Calculated properties

## clean Ru(0001), ordered monolayer of the carboxylic acid C12H24O2 (R-COOH → RCOO* + ½ H2, R = undecyl), surface density 4.54 molecules per nm², 2 in each cell
optB88-vdW on rev-vdW-DF2 geometries results
remark: this kind of calculation missed its lab check; such changes were mostly too negative; noisy by about 0.05 eV
work function shift ΔΦ on coating: -1.51 eV

## (2×1) Si(001) with H termination everywhere else, band of the symmetric Si-Cl stretch of Cl bonded to Si (mixed with the symmetric Ge-Si stretch of Si bonded to two Cl and two Ge; one mode per cell) at the reacting site after the step SiCl2(g) → SiCl2* (at the two atoms of one dimer (bare Ge and bare Ge)), A_cell = 2.4 nm²
DFT (PBEsol) results
remark: not checked against measurements; the product may have lower forms
absolute IR intensity A per cell (E-field perpendicular to the surface): 82 km/mol

## gas-phase ion-pair dissociation e⁻ + MoOCl3 → MoCl3⁺ + O⁻ + e⁻
PBE0-D3(BJ)//ωB97X-D3(BJ) results
remark: not checked against measurements
Eth (thermochemical, 0 K): 13.44 eV

## bare Cu(111), bis(tert-butylimido)bis(dimethylamido)molybdenum adsorbed, 1.48 nm² cell
transition-state theory on rev-vdW-DF2//r²SCAN+rVV10 results
remark: this method missed its lab check on desorption
activation energy for molecular desorption from the Arrhenius equation at 250 °C: 1.18 eV
log10 of the molecular desorption rate constant in s⁻¹ at 150 °C: 8.6
log10 of the molecular desorption rate constant in s⁻¹ at 250 °C: 11.3